Calculated properties

- gaseous CuCl(NCMe)⁻, doublet, anion of: (acetonitrile)chlorocopper: ωB97X-D3(BJ) zero-point energy 1.242 eV, lowest harmonic wavenumber 41 cm-1, highest harmonic wavenumber 3120 cm-1
- gaseous GeBrI2, name: bromodiiodogermyl radical: ωB97X-D3(BJ) zero-point energy 0.066 eV
- gaseous PtF, name: platinum monofluoride: ωB97X-D3(BJ) zero-point energy 0.037 eV, harmonic wavenumber 591 cm-1
- gaseous Ru(allyl)(CO), name: (allyl)(carbonyl)ruthenium: ωB97X-D3(BJ) zero-point energy 2.151 eV
- gaseous BMe2(NHMe), name: dimethyl(methylamino)borane: ωB97X-D3(BJ) zero-point energy 3.641 eV
- gaseous SOF3, name: trifluorooxosulfur: ωB97X-D3(BJ) zero-point energy 0.336 eV, lowest harmonic wavenumber 230 cm-1, highest harmonic wavenumber 1374 cm-1
- gaseous InFI2, name: fluorodiiodoindium: ωB97X-D3(BJ) zero-point energy 0.082 eV
- gaseous Si(CH2SiMe3)(OMe)3, name: trimethoxy(trimethylsilylmethyl)silane: ωB97X-D3(BJ) zero-point energy 7.325 eV
- gaseous MoCp2Cl, name: chlorobis(cyclopentadienyl)molybdenum: ωB97X-D3(BJ) zero-point energy 4.703 eV
- gaseous LaOF, name: fluorooxolanthanum: ωB97X-D3(BJ) zero-point energy 0.090 eV
- gaseous Al(MeCp)Me⁺, singlet, cation of: methyl(methylcyclopentadienyl)aluminium: ωB97X-D3(BJ) zero-point energy 4.077 eV
- gaseous ZrCl3(OPh)⁺, doublet, cation of: trichloro(phenoxo)zirconium: ωB97X-D3(BJ) zero-point energy 2.680 eV
- gaseous BH2(SMe)⁺, doublet, cation of: (methanethiolato)borane: ωB97X-D3(BJ) zero-point energy 1.569 eV, lowest harmonic wavenumber 36 cm-1, highest harmonic wavenumber 3202 cm-1
- gaseous MoO2S⁺, doublet, cation of: dioxosulfidomolybdenum: ωB97X-D3(BJ) zero-point energy 0.213 eV
- gaseous HfF3, name: hafnium trifluoride: ωB97X-D3(BJ) zero-point energy 0.140 eV
- gaseous ZrCl3(NHMe)⁺, doublet, cation of: trichloro(methylamido)zirconium: ωB97X-D3(BJ) zero-point energy 1.526 eV